{"formula": "Ga6Se5S", "sg": "Cm", "case": "two-dimensional structure, 2 layers", "xc": "rVV10", "computed bandgap energy [eV]": 1.13}
{"formula": "IrPd2Sn4", "sg": "R-3m", "xc": "HSE12", "computed bandgap energy [eV]": 0.00}
{"formula": "CsNaMgO2", "sg": "C2/c", "case": "(110) face, 10.0 Å film", "xc": "SCAN+rVV10", "computed bandgap energy [eV]": 1.91}
{"formula": "Mg2LaZn4", "sg": "I4/mmm", "case": "(100) face, 6.9 Å film", "xc": "HISS+SOC", "computed bandgap energy [eV]": 0.00}
{"formula": "CuInSTe", "sg": "Cc", "case": "(010) face, 4.1 Å film", "xc": "HSE06", "computed bandgap energy [eV]": 2.24}
{"formula": "IrNi2Sb6", "sg": "P-31m", "case": "(10-11) face, 11.3 Å film", "xc": "HISS", "computed bandgap energy [eV]": 0.00}
{"formula": "Mg3Ir2PdIn3", "case": "(10-10)-oriented slab, about 13 Å thick (on the ordered crystal's own axes), with Ga for the outermost In", "xc": "PBEsol", "computed bandgap energy [eV]": 0.00}
{"formula": "Mg2ZnN2", "sg": "I4/mmm", "case": "(110) face, 11.1 Å film", "xc": "HSE06", "computed bandgap energy [eV]": 1.81}
{"formula": "MgAgF4", "sg": "P21/c", "case": "(001) face, 13.5 Å film", "xc": "HSE12", "computed bandgap energy [eV]": 0.00}
{"formula": "MgY3Pd2CuAl2", "sg": "Amm2", "case": "(110) face, 3.8 Å film", "xc": "HSE06", "computed bandgap energy [eV]": 0.00}
{"formula": "IrF3", "sg": "R-3c", "case": "(11-20) surface, 4.9 Å film", "xc": "HSE06", "computed bandgap energy [eV]": 2.28}
{"formula": "WMoC", "sg": "P-3m1", "case": "(10-10) face, 10.5 Å film", "xc": "r2SCAN", "computed bandgap energy [eV]": 0.00}